DFT results

unsupported (100) thin film of fluorite-structured CeO2 (Fm-3m) with 6 cation layers, equilibrium in-plane lattice, per-area values based on the as-cut area, adsorbate-free by r2SCAN+rVV10 (remark: this method missed its lab check) → change from the bulk in the spacing between cation layers 1 and 2 (counted from the surface, mean of both faces) -0.6 %, change from the bulk in the spacing between cation layers 2 and 3 (counted from the surface, mean of both faces) 1.5 %, change from the bulk in the spacing between cation layers 3 and 4 (counted from the surface, mean of both faces) -0.4 %